We ran r²SCAN with semicore states on an O atom (bonded to 1 Ga and 2 Zn at 1.89 to 1.97 Å) in a-InGaZnO (In:Ga:Zn = 4:2:3) (quenched sample no. 3, free of defects) (remark: such values missed their lab check; a learned potential made the glass; the sign means little, as η is near 1) and found that its quadrupole coupling C_Q of ¹⁷O is 3.20 MHz.